Within hybrid DFT (HSE06), P on Si's site in α-quartz SiO2 [P3221] (charge 0, spin 1/2, about C2 symmetry, nucleus: O with 1 Si at 1.62 Å and 1 P at 1.67 Å, 1.67 Å from the atom with the most spin, mean of 2 alike) (remark: this charge is never the stable one) is found to have a p contribution to the site's PAW-sphere spin magnetisation of 0.132 electrons.